| Crystal | Space group | System | Method | Volume [Å3/atom] |
|---|---|---|---|---|
| Si4C3Ge | I-42m | +1.6% uniaxial strain along [001] | PET-OMAD-S (machine-learned potential) | 12.6 |